Computed values

1. monoclinic MgPb3K8Cl16 (space group #12): r2SCAN+rVV10 density ρ 3.07 g cm⁻³, signed distance to the hull of all other phases (positive above) 19 meV/atom, cohesive energy 3.43 eV per atom
2. hexagonal Mg (magnesium metal) (space group #187), ISPIN = 1: r2SCAN meta-GGA density ρ 1.75 g cm⁻³, cohesive energy 1.69 eV per atom, N(EF) 0.339 per eV per atom [measured: Mg (HCP, P63/mmc): density = 1.74 g/cm³ (298 K); Mg (hcp, P63/mmc): cohesive energy = 1.53 eV per atom (0 K)]
3. RuCd8In15Ge8As32 (space group I-4): r2SCAN+rVV10 total magnetic moment per atom 0.00 μB/atom
4. W3MoSe8 (space group P-6m2): G0W0 from r2SCAN (with r2SCAN's spin-orbit coupling added) calculated minimum direct band gap (G0W0+SOC) 1.50 eV, calculated minimum direct gap minus fundamental gap from G0W0 with spin-orbit coupling 0.18 eV
5. hexagonal GaRhZr (space group #189): r2SCAN meta-GGA B0 163 GPa
6. Sc2S (space group R-3m): r2SCAN+rVV10 density ρ 3.31 g cm⁻³, signed distance to the hull of all other phases (positive above) 49 meV/atom, cohesive energy 5.23 eV per atom, N(EF) 0.70 per eV per atom
7. orthorhombic NaKGeO3 (space group #33), start: r²SCAN: GW (G0W0 from r2SCAN) calculated energy band gap 6.33 eV
8. anti-CdI2-type disilver fluoride, (01-12) slab: r2SCAN+rVV10 surface energy γ 0.94 J m⁻²
9. orthorhombic Li2PdBr4 (lithium tetrabromopalladate(II)) (space group #64): r2SCAN+rVV10 B0 24 GPa
10. trigonal Sn2AuCo (space group #164), (10-10) slab: RPBE RPBE-calculated hydrogen adsorption energy ΔE_H* -0.06 eV
11. LaNi2Si (space group Cmcm): r2SCAN meta-GGA shear elastic modulus 35 GPa, E 96 GPa
12. monoclinic In2CuAsTe2 (space group #9): r2SCAN meta-GGA density ρ 5.79 g cm⁻³, signed distance to the hull of all other phases (positive above) 15 meV/atom, cohesive energy 3.04 eV per atom